DFT-LDA run on CuAgZnGeS4 (I-4) finished: energy of mixing from Cu2ZnGeS4 and Ag2ZnGeS4 in the I-42m structure = 6.638 meV/atom